1. HfSnTe4 [Cmc2_1]: r2SCAN+rVV10 shifted to the HSE06 gap index of refraction for a-polarized light (589 nm) 4.11, refractive index along the b axis at 589 nm 3.92, c-axis refractive index at 589 nm 4.73
2. CaGa3O7Y [Cmm2]: r2SCAN shifted to the HSE06 gap index of refraction for a-polarized light (589 nm) 1.83, refractive index along the b axis at 589 nm 1.80, c-axis refractive index at 589 nm 1.85
3. AcMgO6Tc [P312]: r2SCAN shifted to the HSE06 gap ordinary-ray index of refraction at a wavelength of 589 nm 2.63, c-axis refractive index at 589 nm 2.73
4. FHg2Rb [Cmcm]: r2SCAN+rVV10 shifted to the HSE06 gap index of refraction for a-polarized light (589 nm) 3.67, refractive index along the b axis at 589 nm 2.94, c-axis refractive index at 589 nm 4.12
5. PaSbH2 [R-3m]: r2SCAN shifted to the HSE06 gap with spin–orbit coupling ordinary-ray index of refraction at a wavelength of 589 nm 3.84, c-axis refractive index at 589 nm 4.69
6. RbYGeS4 [P21/m]: r2SCAN+rVV10 shifted to the HSE06 gap n at 589 nm along the indicatrix axis 32° from the crystallographic c axis 2.22, refractive index along the b axis at 589 nm 2.27, n(589 nm) at 13° from the a axis 2.34
7. ordered In1.5Ga0.5O3 [Cmc2_1]: r2SCAN shifted to the HSE06 gap index of refraction for a-polarized light (589 nm) 2.08, refractive index along the b axis at 589 nm 2.07, c-axis refractive index at 589 nm 2.10
8. Cl12Mn5Zn [C2/m]: r2SCAN+U+rVV10 shifted to the HSE06 gap refractive index at 589 nm normal to the ab plane 1.82, index of refraction for a-polarized light (589 nm) 1.87, refractive index along the b axis at 589 nm 1.87
9. H5K3Pd [P4/mbm]: r2SCAN shifted to the HSE06 gap ordinary-ray index of refraction at a wavelength of 589 nm 1.80, c-axis refractive index at 589 nm 1.83
10. SnMoF5 [C2/c]: r2SCAN+U shifted to the HSE06 gap refractive index along the b axis at 589 nm 1.75, index of refraction for a-polarized light (589 nm) 1.81, refractive index at 589 nm normal to the ab plane 1.83
11. AgLa2NaSe4 [P2/m]: r2SCAN+rVV10 shifted to the HSE06 gap refractive index at 589 nm normal to the bc plane 2.67, c-axis refractive index at 589 nm 2.82, refractive index along the b axis at 589 nm 2.83
12. GaSbO4 [I41md]: r2SCAN shifted to the HSE06 gap ordinary-ray index of refraction at a wavelength of 589 nm 1.95, c-axis refractive index at 589 nm 2.03
13. BeCsH4Li [P2_1/m]: r2SCAN shifted to the HSE06 gap n(589 nm) at 25° from the a axis 1.66, refractive index along the b axis at 589 nm 1.67, n at 589 nm along the indicatrix axis 27° from the crystallographic c axis 1.68
14. Ba3Bi2Se6 [C2/m]: r2SCAN shifted to the HSE06 gap with spin–orbit coupling n at 589 nm along the indicatrix axis 24° from the crystallographic c axis 3.53, n(589 nm) at 27° from the a axis 3.70, refractive index along the b axis at 589 nm 4.11
15. Cu(C4H4N2)(SCN) [P2_1]: r2SCAN+rVV10 shifted to the HSE06 gap refractive index at 589 nm nearly parallel to a* 1.78, n at 589 nm along the indicatrix axis 7° from the crystallographic c axis 2.07, refractive index along the b axis at 589 nm 2.39
16. Tl5At2F3 [C2/m]: r2SCAN+rVV10 shifted to the HSE06 gap n at 589 nm along the indicatrix axis 37° from the crystallographic c axis 2.65, refractive index along the b axis at 589 nm 2.76, n(589 nm) at 42° from the a axis 2.83
17. Ba3O9Pa2Sr [C2]: r2SCAN shifted to the HSE06 gap n at 589 nm along the indicatrix axis 25° from the crystallographic c axis 1.94, n(589 nm) at 24° from the a axis 1.95, refractive index along the b axis at 589 nm 1.96
18. Ce2(C3H2O6)3·6H2O [R32]: r2SCAN+rVV10 shifted to the HSE06 gap ordinary-ray index of refraction at a wavelength of 589 nm 1.53, c-axis refractive index at 589 nm 1.49
19. GaNaOS [Pmc2_1]: r2SCAN shifted to the HSE06 gap index of refraction for a-polarized light (589 nm) 2.06, refractive index along the b axis at 589 nm 1.91, c-axis refractive index at 589 nm 1.85
20. Ba2S4Si [P2_1/m]: r2SCAN+rVV10 shifted to the HSE06 gap refractive index along the b axis at 589 nm 2.23, n(589 nm) at 33° from the a axis 2.23, n at 589 nm along the indicatrix axis 14° from the crystallographic c axis 2.27
21. Se2TeZn3 [Cc]: r2SCAN+rVV10 shifted to the HSE06 gap n(589 nm) at 34° from the a axis 2.78, refractive index along the b axis at 589 nm 2.78, n at 589 nm along the indicatrix axis 14° from the crystallographic c axis 2.79
22. Cs2NaZrI6 [C2/m]: r2SCAN+rVV10 shifted to the HSE06 gap n(589 nm) at 22° from the a axis 1.88, n at 589 nm along the indicatrix axis 14° from the crystallographic c axis 1.96, refractive index along the b axis at 589 nm 1.99
23. Eu7H12Cl2 [P-6]: r2SCAN shifted to the HSE06 gap ordinary-ray index of refraction at a wavelength of 589 nm 2.72, c-axis refractive index at 589 nm 2.67
24. CdF8LiW [I-4]: r2SCAN+U shifted to the HSE06 gap ordinary-ray index of refraction at a wavelength of 589 nm 1.62, c-axis refractive index at 589 nm 1.68
25. NaTlSiO4 [Pnma]: r2SCAN shifted to the HSE06 gap index of refraction for a-polarized light (589 nm) 1.93, refractive index along the b axis at 589 nm 1.94, c-axis refractive index at 589 nm 1.85
26. Ca2N4PuZr [P2/m]: r2SCAN shifted to the HSE06 gap refractive index along the b axis at 589 nm 2.84, refractive index at 589 nm normal to the bc plane 2.90, c-axis refractive index at 589 nm 2.85
27. AlBa2SbSe5 [Cmc2_1]: r2SCAN+rVV10 shifted to the HSE06 gap index of refraction for a-polarized light (589 nm) 3.22, refractive index along the b axis at 589 nm 2.94, c-axis refractive index at 589 nm 3.07
28. Ag2Cl2HgS [Cmc2_1]: r2SCAN+rVV10 shifted to the HSE06 gap index of refraction for a-polarized light (589 nm) 2.26, refractive index along the b axis at 589 nm 2.30, c-axis refractive index at 589 nm 2.28
29. Bi3Br2NaO4 [Amm2]: r2SCAN shifted to the HSE06 gap with spin–orbit coupling index of refraction for a-polarized light (589 nm) 2.42, refractive index along the b axis at 589 nm 2.43, c-axis refractive index at 589 nm 2.23
30. SrCaCdBiAs [Cmc21]: r2SCAN+rVV10 shifted to the HSE06 gap index of refraction for a-polarized light (589 nm) 3.81, refractive index along the b axis at 589 nm 4.33, c-axis refractive index at 589 nm 3.86
31. BiO6RuSr2 [P2_1/c]: r2SCAN shifted to the HSE06 gap n at 589 nm along the indicatrix axis 59° from the crystallographic c axis 2.47, n(589 nm) at 25° from the a axis 2.60, refractive index along the b axis at 589 nm 2.68
32. ahlfeldite (NiSeO3·2H2O): r2SCAN+U shifted to the HSE06 gap n at 589 nm along the indicatrix axis 22° from the crystallographic c axis 1.73, refractive index along the b axis at 589 nm 1.77, n(589 nm) at 13° from the a axis 1.81; vs experiment: refractive index = 1.744 (ahlfeldite, at 589 nm, single value)